Calculated properties

AgAsCl₆Li [C2]; PBEsol (remark: without LO-TO splitting); maximum zone-center phonon frequency (no LO-TO splitting): 327 cm⁻¹
PtCu [Pm-3m]; PET-OMat-S (machine-learned potential); cell volume per atom: 13.7 Å^3/atom
B₂LaRuZn [I4̄m2]; r2SCAN+rVV10; computed bandgap: 0.00 eV
Cu₃Pt [Cmmm], lattice fixed to that of PtPd₃; LDA; computed bandgap: 0.00 eV [lab value: unstrained Cu3Pt (disordered fcc (A1), Fm-3m): band gap 0 eV (metallic, no gap)]
Ca₆HfS₃Se₅ [Fmm2]; PBEsol; cell volume per atom: 25.2 Å^3/atom
At₂Hg [Cmc2₁]; r2SCAN+D3(BJ); cell volume per atom: 42.5 Å^3/atom
Se₄Te₂Zr₃ [P3m1]; rVV10; elastic stiffness c33: 43.85 GPa; elastic stiffness c44: 11.59 GPa; ν (Hill average): 0.244
Hf2RuRh [P4/mmm]; LDA; density of states within about 0.2 eV of the Fermi energy: 0.665 states/eV per atom; Fermi velocity averaged over the Fermi surface: 4.283 10⁵ m/s
Cs₂F₆Hf [P3̄m1]; r²SCAN; static relative permittivity: 7.3
Ag₂CdSiTe₄ [I4̄2m]; SevenNet-l3i5 (machine-learned potential); elastic stiffness c44: 14.51 GPa; ν (Hill average): 0.354; isotropic aggregate V_P: 3.019 km/s; transverse elastic wave velocity in the polycrystal: 1.437 km/s; elastic Debye temperature θ_D: 150.8 K
BiCaI₆K [P312]; DD-RSH-CAM; computed lowest direct band-gap energy E_dir: 4.578 eV
Au₄Bi₄SiSn [Pm]; optB88-vdW (remark: doubtful: it includes the strain energy of another functional's geometry); energy relative to the composition-weighted average of Au₂SnBi₂ and Au₂SiBi₂ in their P21/m forms: 12.45 meV per atom
ZnAt2 [I-42d]; HSE06; computed bandgap: 2.79 eV
Al₂As₄Ca₃ [C2/c], (010) plane strained biaxially by -1.2%; r²SCAN; cell volume per atom: 23.7 Å^3/atom
Mg2Cd2HgTe5 [R3m], -2.4% biaxial strain in the (0001) plane; PBEsol; lowest optical-branch frequency at the BZ center (negative for an imaginary mode): 16.75 cm⁻¹
HfZr2GeO8 [P2/m]; PBEsol; elastic Debye temperature θ_D: 573.4 K
rhombohedral KNbO3 [R3m], +1.5% uniaxial strain along [11-20]; r²SCAN; lowest optical-branch frequency at the BZ center (negative for an imaginary mode): 73.93 cm⁻¹; lattice thermal conductivity (κ_xx + κ_yy + κ_zz)/3 at 300 K: 8.380 W/(m·K); lattice thermal conductivity perpendicular to the c axis at 300 K: 8.501 W/(m·K); κ_ph ∥ c at 300 K: 8.138 W/(m·K); average κ_L at 300 K (isotopically pure): 8.427 W/(m·K) [lab value: unstrained KNbO3 (orthorhombic, Amm2): thermal conductivity 4 W/(m K)]
CdHgSTe [P3m1]; PBEsol; cell volume per atom: 29.6 Å^3/atom
Cd₄S₂Se₃Zn [R3m], (0001) plane strained biaxially by -2%; Stillinger-Weber (force field); cell volume per atom: 24.7 Å^3/atom
KScTe₂ [R3m]; PET-OMat-S (machine-learned potential); cell volume per atom: 33.2 Å^3/atom
AgLaSn [P4/nmm]; HSE06 (remark: doubtful: it includes the strain energy of another functional's geometry); enthalpy of formation: -0.72 eV atom⁻¹
Al2PSb [R3m], at 3 GPa; PBEsol (remark: without LO-TO splitting); maximum zone-center phonon frequency (no LO-TO splitting): 447 cm⁻¹
ordered GaP₀.₄As₀.₆ [C2], lattice fixed to that of In₅P₂As₃; PBEsol; lowest optical-branch frequency at the BZ center (negative for an imaginary mode): 87.34 cm⁻¹
zinc-blende BeTe, +1% strain applied along the [001] axis; PBEsol; E_strain: 0.519 meV per atom; stress along the uniaxial loading direction (positive for tension): 0.775 GPa